| Formula | Space group | System | Functional | D(E) averaged from about 0.4 eV below to about 0.4 eV above E_F [states/eV per atom] |
|---|---|---|---|---|
| B3Ru2 | P63/mmc | Na_Ru, 1 in 16 | r2SCAN+D3(BJ) | 0.194 |